Computed values

[r2SCAN+rVV10] α-cristobalite SiO2(101) with a single-silanol density of 4.9 nm⁻², band of the O-H stretch of OH bonded to Hf (the 2nd highest in wavenumber of 3 such; one mode per cell) at the reacting site before the step Hf-O-H* + Zr(NMe2)4 → Hf-O-Zr(NMe2)3* + HNMe2 (earlier: HfCl4 binds at O-H and loses Cl as HCl, then H2O replaces the grafted group's Cl with OH, releasing HCl (three times)), simulation cell of 1.6 nm² (remark: not checked against measurements): infrared intensity per cell for polarization perpendicular to the surface = 0.5 km/mol